Compound & System & Functional & Remark & Result \\
\hline
the reaction RhCp(CO)* → Rh(Cp)* + CO* on Rh(100) & - & harmonic transition-state theory on optB88-vdW//rev-vdW-DF2 & the same calculation in rev-vdW-DF2 missed its lab check on barriers; a ligand is bound by another atom than usual; an adsorbate's ring lies on the surface, and has nearly left its metal & log10(k1/s⁻¹), forward step, T = 200 °C 12.2; log10(k1/s⁻¹), forward step, T = 300 °C 12.3; log10(k1/s⁻¹), forward step, T = 400 °C 12.4 \\
reaction Ru(Me-amd)2(CO)2* → Ru(Me-amd)(CO)2* + Me-amd* on Ru(0001) precovered with 4.4 C2H5 per nm² & 1.59 nm² cell, Me-amd: N,N'-dimethylacetamidinate & harmonic transition-state theory on RPBE//rev-vdW-DF2 & the layer rearranges into a higher form than its reference, and a lower one may exist; the search may have missed a lower arrangement of the layer; DFT didn't follow the whole path; may be too fast, as any rise to the separated fragments isn't counted; the reactant is unbound in this method, so this means little & log10(k1/s⁻¹), forward step, T = 200 °C 9.5; log10(k1/s⁻¹), forward step, T = 300 °C 10.2; log10(k1/s⁻¹), forward step, T = 400 °C 10.7 \\
C–N bond scission of adsorbed CN to C* and N* on Pt(111) & - & harmonic transition-state theory on RPBE//rev-vdW-DF2 & the saddle has no imaginary mode on a rigid slab; a much lower path may exist & log10(k1/s⁻¹), forward step, T = 200 °C -7.3; log10(k1/s⁻¹), forward step, T = 300 °C -3.9; log10(k1/s⁻¹), forward step, T = 400 °C -1.5; log10 of the reverse reaction rate per site in s⁻¹ at unit coverages and 300 °C -2.2 \\
elementary step CH3N(CH3)CH2CHN(CH3)CH3* → CH3N(CH3)CH2CH* + N(CH3)2* over (Ni,Si)-terminated NiSi(010) indexed with b < a < c & - & harmonic transition-state theory on RPBE//rev-vdW-DF2 & - & log10(k1/s⁻¹), forward step, T = 200 °C 7.1; log10(k1/s⁻¹), forward step, T = 300 °C 8.3; log10(k1/s⁻¹), forward step, T = 400 °C 9.1; log10 of the reverse reaction rate per site in s⁻¹ at unit coverages and 300 °C -2.1 \\
elementary step Al(CH3)3Cl(ads) + ZrCl3(ads) → Al(CH3)2Cl(ads) + Zr(CH3)Cl3(ads) on Al-terminated D0_23 ZrAl3(110) & - & harmonic transition-state theory on rev-vdW-DF2 & this method missed its lab check on barriers; the path's real top is probably higher; only an estimate, as no saddle converged & log10 of the forward rate coefficient in s⁻¹ per surface site at 200 °C, for unit coverages of the reactants 11.0; log10 of the forward rate coefficient in s⁻¹ per surface site at 300 °C, for unit coverages of the reactants 11.3; log10 of the forward rate coefficient in s⁻¹ per surface site at 400 °C, for unit coverages of the reactants 11.4; log10 of the reverse reaction rate per site in s⁻¹ at unit coverages and 300 °C 2.8 \\
reaction RuCl2(CO)3* → RuCl2(CO)2* + CO* on Ru/Si-terminated CsCl-type RuSi(110) precovered with 16.5 Ru per nm² & slab area 0.97 × 10⁻¹⁴ cm² per cell & harmonic transition-state theory on optB88-vdW//rev-vdW-DF2 & the same calculation in rev-vdW-DF2 missed its lab check on clean surfaces' barriers; the program warned about an electronic state; an adsorbed state may be short-lived; it may split as it lands; the surface itself rearranges; may be too fast, as any rise to the separated fragments isn't counted & log10(k1/s⁻¹), forward step, T = 200 °C 8.8; log10(k1/s⁻¹), forward step, T = 300 °C 9.5; log10(k1/s⁻¹), forward step, T = 400 °C 9.9 \\
bond cleavage in adsorbed SiI3N(CH3)2 yielding SiI2N(CH3)2* + I* on the Mo/Si termination of tetragonal MoSi2(110) & - & harmonic transition-state theory on RPBE//rev-vdW-DF2 & only an estimate, as no saddle converged; further bonds break past the saddle & log10(k1/s⁻¹), forward step, T = 200 °C 10.5; log10(k1/s⁻¹), forward step, T = 300 °C 10.8; log10(k1/s⁻¹), forward step, T = 400 °C 11.0; log10 of the reactive sticking probability at 300 °C 0.0 \\
surface reaction CH3C(CH2)CH3* → CH3C(CH2)CH2* + H* over η2-CuAl(001) (Al/Cu termination, b < c < a setting) & - & harmonic transition-state theory on optB88-vdW//rev-vdW-DF2 & the same calculation in rev-vdW-DF2 missed its lab check on barriers & log10(k1/s⁻¹), forward step, T = 200 °C 1.8; log10(k1/s⁻¹), forward step, T = 300 °C 3.9; log10(k1/s⁻¹), forward step, T = 400 °C 5.4; log10 of the reverse reaction rate per site in s⁻¹ at unit coverages and 300 °C 2.2; log10 of the reactive sticking probability at 300 °C -3.0 \\